Calculated properties

## slab of Si(111) whose top-layer atoms are each capped with one H, etch step (*Si)3Si(OH) + H2O(g) + H2O(g) → (*Si)2Si(OH)2 + *SiH + H2O(g) (H2O breaking the Si-Si back bond, with a second H2O as the proton's relay), in-plane cell area of 1.15 nm²
r2SCAN+rVV10 results
ZPE correction to the activation energy from the adsorbed state: -0.12 eV
zero-point energy difference, transition state minus isolated reactants: 0.06 eV
ΔE_ZPE (coadsorption of both molecules, before reaction): 0.19 eV
vibrational zero-point energy of the separated products relative to that of the separated reactants: 0.01 eV

## bare Mo(110) surface, reaction ZnEt* → Zn* + Et* (further dissociation; following ZnEt2 → ZnEt* + Et*; the grafted Zn is bonded to three Mo of the surface), surface supercell of 1.12 nm²
r2SCAN+rVV10 results
E_ZPE(TS) − E_ZPE(initial state): -0.06 eV
zero-point vibrational energy (ZPVE) correction to the reaction energy: -0.07 eV

## amorphous SiO2 with an areal OH density of 4.1 groups/nm², reaction O-H* + SiH2(NHtBu)2 → O-SiH2(NHtBu)* + tBuNH2 (first ligand exchange), surface supercell of 1.45 nm²
r2SCAN+rVV10 results
remark: one patch of a glass that a learned potential made
zero-point energy correction to the activation energy from the adsorbed state: 0.05 eV
zero-point vibrational contribution to the energy of the activated complex, relative to the separated reactants: 0.08 eV
zero-point energy correction to the adsorption energy before reaction: 0.02 eV
zero-point vibrational contribution to the energy of reaction, from isolated reactants to isolated products: 0.05 eV

## pristine Pd(111) surface, etch step CCl4(g) → CCl3 (on 2 Pd) + Cl (on 3 Pd), where the CCl3 is held only through its Cl, with no bond from its C to the surface (CCl4 breaking its C-Cl bond), cell area 1.05 nm²
r2SCAN+rVV10 results
remark: r2SCAN+rVV10's magnetism here may be an artefact
zero-point correction to the activation barrier from the adsorbed state: -0.02 eV
zero-point contribution to the energy of the transition state above the separated reactants: -0.02 eV
zero-point correction to the adsorption energy before reaction: 0 eV

## HfF4(100) facet, ligand transfer F* + SiCl2(CH3)2 → Cl* + SiFCl(CH3)2, which hands Cl to a top Hf atom (originally bonded to 6 F), cell area 1.52 nm²
r2SCAN+rVV10 results
zero-point correction to the activation barrier from the adsorbed state: 0.00 eV
zero-point contribution to the energy of the transition state above the separated reactants: 0.03 eV
zero-point correction to the adsorption energy before reaction: 0.04 eV
difference in zero-point vibrational energy between the separated products and the separated reactants: 0.01 eV

## clean Si(001)-2×1, strained by +1.5% in its plane, reaction Ge (adatom) + Si (top layer) → Ge (top layer) + Si (adatom) (an adatom's exchange into the top layer), 2.44 nm² cell
r2SCAN+rVV10 results
remark: a bare dimer is flat rather than buckled in some state; its electronic state is in doubt; on this stretched face a flat dimer may be lower
zero-point correction to the activation barrier (from an intermediate): -0.03 eV

## hydrogen-terminated GaN(000-1) surface, reaction H* + H* → H2(g) (recombinative desorption) at two neighbouring top atoms (N-H and N-H), three out of four top-layer atoms carry H, 1.05 nm² simulation cell
r2SCAN+rVV10 results
remark: an unconfirmed saddle
E_ZPE(TS) − E_ZPE(initial state): -0.36 eV

## bare Ru(0001) surface, reaction C5H5* → C5H4* + H* (ligand's decomposition on a metal; following CpH → C5H5* + H), surface supercell of 1.01 nm²
r2SCAN+rVV10 results
E_ZPE(TS) − E_ZPE(initial state): -0.18 eV
zero-point vibrational energy (ZPVE) correction to the reaction energy: -0.14 eV